{"compound": "B2 RuAl", "space_group": "Pm-3m", "system": "Zn on Al's site", "method": "r2SCAN", "remark": "not checked against measurements", "V_rel [Å^3]": 0.1, "biaxial strain coefficient of the formation energy, (001) plane, tensile strain positive [meV/%]": -1, "dE_f/dε (uniaxial stress ∥ [100], tensile ε > 0) [meV/%]": 0}
{"compound": "Si dangling bond with two Si and one O back bonds near the Si(001)/SiO2 interface", "system": "1.2 Å into the Si from interface 1, total charge 0, reaction: Si• + H2O → Si-OH + H", "method": "r2SCAN+rVV10", "remark": "one path at one site in one model; the released atom ends up bonded, not free; an end point may not be fully relaxed; the path dips below its start; not checked against measurements", "reaction energy [eV]": -0.72}